Calculated properties

1. amorphous In-Ga-Zn-O (In:Ga:Zn = 1:2:1), H atom (neighbours Ga at 1.66 Å (which has 4 O), Zn at 1.78 Å (3 O); nearest O at 2.89 and 2.92 Å) at an O vacancy holding one H (charge +1; as H on metal; the missing O was bonded to 1 In, 1 Ga and 1 Zn; nearest metals Zn at 2.0 Å, Ga at 2.0 Å, In at 2.9 Å, Ga at 3.1 Å and Ga at 3.2 Å): HSE06 on r2SCAN geometries (remark: such values missed their lab check, which had only other elements; a learned potential made the glass) ²H C_Q 0.069 MHz, EFG asymmetry parameter η 0.28
2. Sb-doped rutile GeO2 (P42/mnm) with 6.25% of the Ge sites substituted (2.2×10²¹ cm⁻³), neutral dopants in a periodic supercell, undoped r2SCAN lattice parameters: DFT (r2SCAN) (remark: the same calculation in HSE06 missed its lab check) SOC-induced change in the optical effective mass (undoped host, rigid-band approximation, same electron concentration) 0.0 %
3. amorphous InGaZnO4 (cooled at 3 K/ps), In atom (bonded to 6 O; 3.49 Å from the defect) at interstitial H (charge -1; as H on metal; nearest metals Ga at 1.8 Å, In at 1.9 Å, Ga at 2.6 Å, In at 2.8 Å and Zn at 3.5 Å): HSE06 on r2SCAN geometries (remark: such values missed their lab check, which had only other elements; a learned potential made the glass; usually not the lowest form at this charge; includes a lasting rearrangement of the glass; the sign means little, as η is near 1) QCC C_Q for In-115 101 MHz
4. amorphous oxide of Ga and Zn in the atomic ratio 1:2, Zn atom (bonded to 4 O; 3.85 Å from the defect) at an O vacancy (charge +2; the missing O was bonded to 1 Ga and 2 Zn; nearest metals Zn at 2.1 Å, Zn at 2.1 Å, Ga at 2.5 Å, Zn at 2.9 Å and Zn at 3.3 Å): DFT (r2SCAN) (remark: such values missed their lab check; a learned potential made the glass; includes a lasting rearrangement of the glass) ⁶⁷Zn quadrupole coupling constant (C_Q) 25.7 MHz, EFG asymmetry parameter η 0.28
5. GaSb [F-43m], interstitial O at the Sb core of the 30° Shockley partial, Burgers vector 1/6⟨112⟩, line along ⟨110⟩, glide plane (111), core structure: glide set, with its core atoms paired along the line, one defect per 17.3 Å of line: HSE06 on r2SCAN geometries (remark: the same calculation in r2SCAN missed its lab check in Si; an electronic state is unsure) dislocation binding energy of the defect with charge 0, positive if attractive 0.61 eV
6. hydroxylated α-cristobalite SiO2(101) (single silanols, 4.9 OH/nm²), band of the Si-O stretch of O bonded to Hf and Si (mixed with the Hf-O stretch of O bonded to Hf and Si; one mode per cell) at the reacting site after the step O-Hf(C5H5)(NMe2)(OH)* + H2O → O-Hf(C5H5)(OH)2* + HNMe2 (earlier: HfCp(NMe2)3 binds at O-H and loses NMe2 as HNMe2, then H2O replaces the grafted group's NMe2 with OH, releasing HNMe2), cell area 1.6 nm²: DFT (PBEsol) (remark: not checked against measurements; the product may have lower forms) out-of-plane IR intensity per cell 320 km/mol
7. amorphous In-Ga-Zn-O (In:Ga:Zn = 2:3:1), O atom (bonded to 2 In, 1 Ga and 1 Zn at 1.91 to 2.26 Å), non-defective cell, melt-quench realization 5: DFT (r2SCAN) (remark: such values missed their lab check; a learned potential made the glass) ¹⁷O NMR quadrupolar coupling parameter C_Q -2.61 MHz, EFG asymmetry parameter η 0.59
8. CO on clean B3 (zinc-blende) ZnS(110), not dissociated, surface concentration 0.82E14 cm-2: ωB97M-V//r2SCAN+rVV10 (remark: the same calculation in r2SCAN+rVV10 missed its lab check) adsorption energy (negative if bound) -0.39 eV